DFT results

Formula, Symmetry, Case, Functional, Remark, Result
hexagonal tantalum(III) nitride (TaN), P-6m2, "migration of the phosphorus interstitial, equilibrium site P in place of an ejected N, saddle of highest energy on the (001) in-plane path, P with 3 nearest N and 3 nearest Ta", r²SCAN, "rough, from a coarse k-mesh", relaxation volume 18.7 Å³
zinc-blende gallium monophosphide, F-43m, "substitutional nickel on the gallium site, minimum-energy configuration at every charge state", HSE06, the spin is unsure; not checked against measurements, "relaxation volume of the defect with charge 0 -5.8 Å³; slope of the defect formation energy versus biaxial strain in the (001) plane (tensile positive) for charge state 0 37 meV/%; ∂E_form/∂ε for [110] uniaxial loading with free lateral relaxation, tensile strain positive, charge 0 18 meV/%"
CuAu-I ordered In0.5Ga0.5As, P-4m2, "substitutional rhenium on the gallium site, alloy with ordered site occupancies, energetically preferred defect structure taken separately for each charge", r²SCAN, not checked against measurements, "relaxation volume of the defect with charge 0 -1.4 Å³; slope of the defect formation energy versus biaxial strain in the (001) plane (tensile positive) for charge state 0 10 meV/%; change in defect formation energy per % tensile strain, uniaxial stress along tetragonal [100], in charge state 0 5 meV/%"
cubic diamond (carbon), -, "arsenic-carbon pair (As_C–C_i), minimum-energy configuration at every charge state", r²SCAN, -, "relaxation volume of the defect with charge 0 21.3 Å³; minimum dE_f/dε over defect orientations for biaxial tensile strain in the (001) plane, charge state 0 -1279 meV/%; largest (most positive or least negative) strain derivative of the formation energy among defect orientations, (001) biaxial tension, q = 0 -645 meV/%; dE_f/dε for uniaxial stress ∥ [110] (ε > 0 in tension, q = 0, min. over orientations) -695 meV/%; rate of change of the formation energy with uniaxial-stress tensile strain along [110], q = 0, highest value over orientations -262 meV/%"
C-type yttrium sesquioxide, -, "silicon-oxygen pair (Si_Y–O_i), minimum-energy configuration at every charge state", DD-r²SCAN, the pair may not be bound; not checked against measurements, "defect relaxation volume in charge state -3 at EF = E_VBM 9.7 Å³; charge-state -3 relaxation volume, Fermi level pinned to the conduction band edge -4.3 Å³; min. slope of formation energy vs. (001) biaxial tensile strain across orientational variants of the defect, q = -3, EF = VBM -166 meV/%; largest (most positive) strain derivative of the formation energy among defect orientations, (001) biaxial tension, charge state -3, Fermi level at the valence band maximum -54 meV/%; lowest slope of formation energy vs. tensile strain among defect orientations, uniaxial stress along [110], charge -3, Fermi level at the valence band maximum -120 meV/%; maximum strain derivative of the defect formation energy over orientations, uniaxial tension along [110], charge state -3, Fermi level at the VBM 35 meV/%"
germanium-I, -, "sulfur-oxygen pair (S_Ge–O_i), minimum-energy configuration at every charge state", HSE06, -, "defect relaxation volume in charge state +2 at EF = E_VBM 16.2 Å³; charge-state +2 relaxation volume, Fermi level pinned to the conduction band edge 32.6 Å³; min. slope of formation energy vs. (001) biaxial tensile strain across orientational variants of the defect, q = +2, EF = VBM -98 meV/%; largest (most positive) strain derivative of the formation energy among defect orientations, (001) biaxial tension, charge state +2, Fermi level at the valence band maximum -94 meV/%; lowest slope of formation energy vs. tensile strain among defect orientations, uniaxial stress along [110], charge +2, Fermi level at the valence band maximum -86 meV/%; maximum strain derivative of the defect formation energy over orientations, uniaxial tension along [110], charge state +2, Fermi level at the VBM -6 meV/%"
wurtzite gallium mononitride, -, "arsenic-lithium pair (As_N–Li_Ga), minimum-energy configuration at every charge state", HSE06, not checked against measurements, "defect relaxation volume in charge state -2 at EF = E_VBM 16.0 Å³; charge-state -2 relaxation volume, Fermi level pinned to the conduction band edge 3.8 Å³; formation energy shift per percent of tensile biaxial (001) strain, q = -2, at EF = EV -282 meV/%; strain coefficient of the formation energy for uniaxial stress along [100], tension positive, charge state q = -2, EF = VBM -96 meV/%"
tetragonal zirconium(IV) silicate (ZrSiO4), I41/amd, "nitrogen-nitrogen pair (N_O–N_O), minimum-energy configuration at every charge state", HSE06, the pair may not be bound; not checked against measurements, "defect relaxation volume in charge state -2 at EF = E_VBM 7.7 Å³; charge-state -2 relaxation volume, Fermi level pinned to the conduction band edge -1.1 Å³; formation energy shift per percent of tensile biaxial (001) strain, q = -2, at EF = EV -102 meV/%; strain coefficient of the formation energy for uniaxial stress along [100], tension positive, charge state q = -2, EF = VBM -49 meV/%"
wurtzite ZnO, P63mc, "Be on Zn's site next to a vacancy of Zn, in the lowest form on its migration path", r²SCAN, a rival form or path lies close; not checked against measurements, "defect relaxation volume in charge state -2 at EF = E_VBM -12.2 Å³; charge-state -2 relaxation volume, Fermi level pinned to the conduction band edge -15.5 Å³"
alpha-aluminum(III) oxide, R-3c, "magnesium-nitrogen pair (Mg_Al–N_O), minimum-energy configuration at every charge state", r²SCAN, not checked against measurements, "defect relaxation volume in charge state -1 at EF = E_VBM 6.9 Å³; charge-state -1 relaxation volume, Fermi level pinned to the conduction band edge -1.1 Å³"
baddeleyite-type hafnium(IV) oxide, -, "silicon-tin pair (Si_Hf–Sn_Hf), minimum-energy configuration at every charge state", r²SCAN, not checked against measurements, "defect relaxation volume in charge state +1 at EF = E_VBM 3.4 Å³; charge-state +1 relaxation volume, Fermi level pinned to the conduction band edge 4.3 Å³"
cassiterite (tin(IV) oxide), -, "substitutional chromium on the tin site, minimum-energy configuration at every charge state", DD-r²SCAN, the spin is unsure; not checked against measurements, "defect relaxation volume in charge state +1 at EF = E_VBM -9.6 Å³; charge-state +1 relaxation volume, Fermi level pinned to the conduction band edge -1.0 Å³"
c-diindium trioxide, -, "carbon-titanium pair (C_O–Ti_In), minimum-energy configuration at every charge state", DD-r²SCAN, not checked against measurements, "defect relaxation volume in charge state +1 at EF = E_VBM -2.7 Å³; charge-state +1 relaxation volume, Fermi level pinned to the conduction band edge 3.0 Å³; min. slope of formation energy vs. (001) biaxial tensile strain across orientational variants of the defect, q = +1, EF = VBM -26 meV/%; largest (most positive) strain derivative of the formation energy among defect orientations, (001) biaxial tension, charge state +1, Fermi level at the valence band maximum 103 meV/%; lowest slope of formation energy vs. tensile strain among defect orientations, uniaxial stress along [110], charge +1, Fermi level at the valence band maximum -26 meV/%; maximum strain derivative of the defect formation energy over orientations, uniaxial tension along [110], charge state +1, Fermi level at the VBM 64 meV/%"
β-gallium sesquioxide, -, "iron-zinc pair (Fe_Ga–Zn_Ga), minimum-energy configuration at every charge state", r²SCAN, not checked against measurements, relaxation volume of the defect with charge 0 1.3 Å³
4H-SiC, P63mc, "C on Si's site next to Cl on C's site, in its lowest form at each charge", r²SCAN, not checked against measurements, "defect relaxation volume in charge state +2 at EF = E_VBM 2.5 Å³; charge-state +2 relaxation volume, Fermi level pinned to the conduction band edge 3.2 Å³; formation energy shift per percent of tensile biaxial (001) strain, q = +2, at EF = EV -187 meV/%; lowest slope of formation energy vs. tensile strain among defect orientations, uniaxial stress along [100], charge +2, Fermi level at the valence band maximum -117 meV/%; maximum strain derivative of the defect formation energy over orientations, uniaxial tension along [100], charge state +2, Fermi level at the VBM 10 meV/%"
baddeleyite (zirconium(IV) oxide), -, "titanium-fluorine pair (Ti_Zr–F_i), minimum-energy configuration at every charge state", DD-r²SCAN, not checked against measurements, "defect relaxation volume in charge state -2 at EF = E_VBM 1.5 Å³; charge-state -2 relaxation volume, Fermi level pinned to the conduction band edge 0.9 Å³"
wurtzite AlN, P63mc, "Y on Al's site next to a vacancy of N, in its lowest form at each charge", DD-r²SCAN, not checked against measurements, "defect relaxation volume in charge state +1 at EF = E_VBM 9.2 Å³; charge-state +1 relaxation volume, Fermi level pinned to the conduction band edge 16.3 Å³; formation energy shift per percent of tensile biaxial (001) strain, q = +1, at EF = EV -146 meV/%; lowest slope of formation energy vs. tensile strain among defect orientations, uniaxial stress along [100], charge +1, Fermi level at the valence band maximum -68 meV/%; maximum strain derivative of the defect formation energy over orientations, uniaxial tension along [100], charge state +1, Fermi level at the VBM -20 meV/%"
α-quartz SiO2, P3221, "S on O's site next to interstitial Na, in its lowest form at each charge", DD-r²SCAN, depends on the cell's size; not checked against measurements, "defect relaxation volume in charge state -1 at EF = E_VBM 43.9 Å³; charge-state -1 relaxation volume, Fermi level pinned to the conduction band edge 23.2 Å³; formation energy shift per percent of tensile biaxial (001) strain, q = -1, at EF = EV -159 meV/%; lowest slope of formation energy vs. tensile strain among defect orientations, uniaxial stress along [100], charge -1, Fermi level at the valence band maximum -108 meV/%; maximum strain derivative of the defect formation energy over orientations, uniaxial tension along [100], charge state -1, Fermi level at the VBM -33 meV/%"
orthorhombic zirconium disilicide (ZrSi2), Cmcm, "migration of the fluorine interstitial, at the energy maximum along the (010) in-plane migration path, 2 Si and 1 Zr around F", r²SCAN, "rough, from a coarse k-mesh", relaxation volume 13.0 Å³
sinoite (disilicon dinitride oxide), -, "boron-nitrogen pair (B_Si–N_O), minimum-energy configuration at every charge state", r²SCAN, not checked against measurements, "defect relaxation volume in charge state +1 at EF = E_VBM -2.9 Å³; charge-state +1 relaxation volume, Fermi level pinned to the conduction band edge 7.7 Å³"
zinc-blende gallium monoarsenide, F-43m, "vacancy-hydrogen pair (V_Ga–H_i), minimum-energy configuration at every charge state", r²SCAN, -, "defect relaxation volume in charge state -2 at EF = E_VBM -8.0 Å³; charge-state -2 relaxation volume, Fermi level pinned to the conduction band edge -43.5 Å³; formation energy shift per percent of tensile biaxial (001) strain, q = -2, at EF = EV 41 meV/%; lowest slope of formation energy vs. tensile strain among defect orientations, uniaxial stress along [110], charge -2, Fermi level at the valence band maximum 13 meV/%; maximum strain derivative of the defect formation energy over orientations, uniaxial tension along [110], charge state -2, Fermi level at the VBM 27 meV/%"
cubic boron monoarsenide, -, "arsenic-vacancy pair (As_B–V_B), minimum-energy configuration at every charge state", DD-r²SCAN, the spin is unsure; not checked against measurements, "defect relaxation volume in charge state +1 at EF = E_VBM 14.5 Å³; charge-state +1 relaxation volume, Fermi level pinned to the conduction band edge 13.5 Å³; min. slope of formation energy vs. (001) biaxial tensile strain across orientational variants of the defect, q = +1, EF = VBM -241 meV/%; largest (most positive) strain derivative of the formation energy among defect orientations, (001) biaxial tension, charge state +1, Fermi level at the valence band maximum -124 meV/%; lowest slope of formation energy vs. tensile strain among defect orientations, uniaxial stress along [110], charge +1, Fermi level at the valence band maximum -130 meV/%; maximum strain derivative of the defect formation energy over orientations, uniaxial tension along [110], charge state +1, Fermi level at the VBM -58 meV/%"
tetragonal hafnium(IV) silicate (HfSiO4), I41/amd, "phosphorus-titanium pair (P_Si–Ti_Hf), minimum-energy configuration at every charge state", DD-r²SCAN, not checked against measurements, "defect relaxation volume in charge state +1 at EF = E_VBM -8.7 Å³; charge-state +1 relaxation volume, Fermi level pinned to the conduction band edge -4.8 Å³; formation energy shift per percent of tensile biaxial (001) strain, q = +1, at EF = EV 192 meV/%; lowest slope of formation energy vs. tensile strain among defect orientations, uniaxial stress along [100], charge +1, Fermi level at the valence band maximum 87 meV/%; maximum strain derivative of the defect formation energy over orientations, uniaxial tension along [100], charge state +1, Fermi level at the VBM 95 meV/%"
hexagonal dipalladium silicide (Pd2Si), P-62m, "palladium vacancy, site symmetry m2m, multiplicity 3, lowest of such forms found", r²SCAN, "the crystal distorts easily, so it may depend on the cell", relaxation volume in a 108-site supercell -2.7 Å³